Simulation summary

crystal, space group, case, theory, remark, result
reaction N(CH₃)₂* + NH₃* → HN(CH₃)₂* + NH₂* on the N/Ti-terminated TiN(100) surface, -, -, r2SCAN+rVV10//rev-vdW-DF2, not checked against measurements, reaction energy (each species adsorbed separately) 0.10 eV
ligand substitution in aqueous medium ([TaO(OH)₃(H₂O)₂] + C₃H₇NO₃ ⇄ [Ta(C₃H₆NO₃)(OH)₄] + 2 H₂O), -, "ligand, in any protonation state: L-serinate", PBE0-D3(BJ)/SMD//B3LYP-D4 with no outer waters, "not checked against measurements, and ωB97M-V/SMD's mean absolute error on binding constants is 8.1 log units", log10 of the equilibrium constant at 25 °C 8.1
"O-deficient, Sr-doped monoclinic ZrO₂ (P21/c), 6.25% of cation sites holding Sr and 3.12% of O sites empty for charge neutrality", -, "fully relaxed, single Zr₃₀Sr₂O₆₂ SQS", r2SCAN+rVV10, not checked against measurements, Hill bulk modulus 178 GPa; Hill shear modulus 70 GPa
cesium graphite, #191, at the r2SCAN equilibrium geometry, DFT (PBEsol), -, mean Fermi velocity 6.47 ×10⁵ m/s
a-HfO₂/a-In₂O₃ stack, -, mean line of the regular O atoms inside the amorphous HfO2 in a stack, PBEsol ΔSCF on HSE06 geometries, one small model of the interface; includes this model's interface dipole, core-level O 1s binding-energy shift (relative to the mean line inside the amorphous In2O3) 0.23 eV
(110) surface of molybdenum with a 2×1 superstructure of oxygen in threefold hollows at half-monolayer coverage, -, "surface Mo atom (bonded to 2 O, H and 10 Mo; 1.1 Å below the adsorbate-free surface's top heavy atom; one of 3 alike) beside reacted trisilylamine (split into H6NSi3 (on Mo and O) and 3 × H (on Mo)), adsorption density 0.89 nm⁻²", RPBE ΔSCF on r2SCAN+rVV10 geometries, "its lab check passed, but had no case like this; other products may be lower", "core-level Mo 3d5/2 binding energy (from the Fermi level, calibrated to one measured line) 228.26 eV; core-level Mo 3d5/2 binding-energy shift (relative to the substrate's own line) 0.37 eV"
splitting of the B(OH)₂-OSi(OH)₃ cluster (borosilicate glass model) at its B-O linkage by HF with H₃O⁺ participation in aqueous medium, -, "associative reaction path, 1 M etchant as a preformed complex, 3 added explicit waters", r2SCAN-D4/SMD//B3LYP-D4, this method missed its lab check, "Gibbs energy barrier at 25 °C (largest rise from the reactants or any minimum reached first) 43.2 kJ/mol; log10 of the Eyring rate per bond in s⁻¹ (25 °C, 1 mol/L of preassociated etchant) 5.2"
YPdZn, #62, "r2SCAN-relaxed structure, b < a < c", PBEsol + Boltzmann transport with a constant mean free path, the same calculation in r2SCAN missed its lab check; so anisotropic that a polycrystal's value can lie far from the mean, apparent carrier density from the size of the mean Hall coefficient at 295 K 3.42 ×10²² cm⁻³; Hall mobility at 295 K per nm of mean free path 1.16 cm²/(V s)
indium gallium zinc oxide, #160, Bi at the In position (Bi_In), r2SCAN with HSE06 band edges, "spin-orbit coupling matters here, and is left out; a charge may not be stable; the host's gap may be too narrow", transition level above valence band (+2/+1) 1.42 eV; transition level below conduction band (+2/+1) 1.61 eV; transition level above valence band (+1/0) 1.62 eV; transition level below conduction band (+1/0) 1.41 eV
amorphous Si3N4 with 4.3 NH2 and 4.3 NH per nm², -, "reaction N-H* + MoO2Cl2 → N-MoO2Cl* + HCl at a full inhibitor layer of methanesulfonic acid (bound by MeSO3H + NH2* → CH3SO3* + NH3; 3.4 per nm²), less one molecule per cell,, 1.16 nm² cell, gas at 10 Pa", transition-state theory on rev-vdW-DF2//r2SCAN+rVV10, not checked against measurements; its edge-sharing tetrahedra may be unusually reactive; one patch of a glass that a learned potential made; the slab has a lower form; with estimated vibrations, "log10 of the net rate per site in s⁻¹, ignoring competing reactions (250 °C) -6.7; log10 of the net rate per site in s⁻¹, ignoring competing reactions (400 °C) -5.4; log10 of the net rate per site in s⁻¹, ignoring competing reactions (550 °C) -4.6"
second transition state in the aqueous cleavage of the Si-O bond of Si(OSiH3)2(NH2)-OSiH3 (a cluster model of silicon oxynitride) by OH⁻, -, "3 further explicit waters, etchant at 1 mol/L, associative path; at this point: Si-O breaks", ωB97M-V/SMD//B3LYP-D4, -, Si-O Wiberg bond order (bond to the leaving group) 0.17; intrinsic atomic orbital charge on the central Si 1.84 e; intrinsic atomic orbital charge on the leaving O -1.03 e
amorphous In-Zn-O with In:Zn = 1:3, -, "Zn atom (bonded to 4 O; to 5 O without the defect; 2.33 Å from the defect) at interstitial H (charge -1; as a hydroxyl; nearest metals Zn at 2.2 Å, Zn at 2.3 Å, Zn at 2.4 Å, Zn at 2.6 Å and In at 2.8 Å)", DFT (r2SCAN), "not checked against measurements; a learned potential made the glass; it may ionize in a larger cell; metals trap two of the electrons, and in HSE06 such forms are almost never as stable as charge +1; without the cell's charged background, about 0.2 eV higher per unit of positive charge; with the core hole its sign may differ", initial-state Zn 1s binding-energy shift (relative to its element's mean in the defect-free film) 0.17 eV; initial-state Zn 1s binding-energy shift (relative to the same atom without the defect) 0.34 eV